DFT results

LAK on r²SCAN geometries run on amorphous In-Zn oxide (In:Zn = 5:1), In atom (neighbours O at 2.13, 2.15, 2.15 and 2.19 Å; H at 2.01 Å; nearest metal Zn at 3.01 Å; 1.67 Å from the defect) at an O vacancy holding one H (charge -1; as H on metal; the missing O was bonded to 3 In; nearest metals In at 1.7 Å, In at 2.0 Å, In at 2.3 Å, In at 2.9 Å and Zn at 3.4 Å) (remark: such values missed their lab check, which had only other elements; a learned potential made the glass; the structure isn't a minimum in HSE06; it may ionize in a larger cell; metals trap two of the electrons, and in HSE06 such forms are almost never as stable as charge +1) finished: quadrupole coupling constant C_Q of ¹¹⁵In = 320 MHz, asymmetry parameter η of the electric field gradient tensor = 0.27